Calculated properties

At the HSE06-D3(BJ)//r2SCAN+rVV10 level, the reaction [C8H17O3P]H* + RuO4 → [C8H17O3P]ORuO2(OH)* at a full inhibitor layer of octylphosphonic acid (bound by OctPO3H2 + NH2* → PC8H18O3* + NH3; 4.3 per nm²) on amorphous Si3N4 with 4.3 NH2 and 4.3 NH per nm² (1.16 nm² cell) (remark: not checked against measurements; its edge-sharing tetrahedra may be unusually reactive; one patch of a glass that a learned potential made; the slab has a lower form) shows a reaction energy (from the separated reactants to the adsorbed products) of -2.27 eV.
At the ωB97M-V//r2SCAN+rVV10 level, the reaction O-[C5H13O2Si]* + HfCp2Me2 → O-Hf(C5H5)2Me* + [C5H13O2Si]Me (HfCp2Me2 = bis(cyclopentadienyl)dimethylhafnium) at a full inhibitor layer of trimethoxy(propyl)silane (bound by Si(nPr)(OMe)3 + H* → SiC5H13O2* + CH4O; 2.8 per nm²), less one molecule per cell, on amorphous SiO2 with 4.1 OH per nm² (1.45 nm² cell) (remark: not checked against measurements; one patch of a glass that a learned potential made; the slab has a lower form) shows a reaction energy (from the separated reactants to the adsorbed products) of -0.66 eV and a reaction energy (from the separated reactants to the separated products) of -0.40 eV.
At the r2SCAN+rVV10 level, the reaction Al-O + H2O → Al-OH + H-O of one molecule with one Al-O bond in amorphous Al2O3 (at one 1.72 Å bond picked for a low transition state, with the attacked Al bonded to 4 O, and the leaving O to 3 Al at angles of 127° and 148° to the bond) (remark: this method missed its lab check on reaction energies; a learned potential made the glass; other bonds change too; the search is unsure in glasses with a metal; the attacked bond doesn't fully break; includes a lasting rearrangement of the glass) shows a reaction energy (from the free gas and the empty glass, negative if favourable) of -1.00 eV.
According to RPBE//rev-vdW-DF2, SiH3F(a) → SiH2F(a) + H(a) on the Ir(211) facet (remark: not checked against measurements; a pose with a barely broken bond is lower) has a reaction energy (each species adsorbed separately) of -1.76 eV.